DFT results

Within HSE12, tetragonal FePt5Zn4(101) surface (space group P4/mmm, #123) (11.1 Å slab) is found to have a magnetization M of 0.38 μB per atom. Within PET-OMAD-S (machine-learned potential), tetragonal Au4Cu4Sn (space group I4/m, #87) (remark: doubtful: it relaxed to a cell whose proportions differ from the given one's by over 8%) is found to have a heat of formation of 0.00 eV atom⁻¹.